Computed values

| compound | method | remark | result |
|---|---|---|---|
| CH₃C(C)CH₂ adsorbed on the Ni (111) facet | optB88-vdW//rev-vdW-DF2 | the same calculation in rev-vdW-DF2 missed its lab check | ΔE_form (ref. CH₄(g) and H₂(g)) 3.56 eV |
| the gas-phase dissociative electron attachment e⁻ + Ni(CO)3(PF3) → Ni(CO)3 + PF3⁻ | ωB97M-V//ωB97X-D3(BJ) | not checked against measurements | thermodynamic energy threshold E_thr at 0 K 1.44 eV |